Q: What does r2SCAN give for Ag at the Cu(111)/TiN(111) coincidence interface with Ti-terminated TiN (most stable site, solute coverage 1 atom per 0.66 nm², 4:3 coincidence cell, 30° rotation, TiN strained -2.4% and -2.4%) (remark: an idealized interface, with no sites tried inside the TiN)?
A: The shortest Ag-Cu distance from the solute is 2.55 Å, the Bader charge of the Ag solute is -0.18 e, the Hirshfeld magnetic moment of the Ag solute is 0.00 μB and the Voronoi volume of the Ag solute is 12.4 Å³.